Calculated properties

Task: estimate the r2SCAN result for SnGeSi10 [Cm] (-3% biaxial strain in the (100) plane).
Answer: cell parameter a 6.852 Å, length of lattice vector b 11.41 Å, lattice constant c 6.590 Å, volumetric mass density 3.212 g/cm³, average nearest-neighbour interatomic distance 2.328 Å and smallest first-neighbour distance of tin 2.503 Å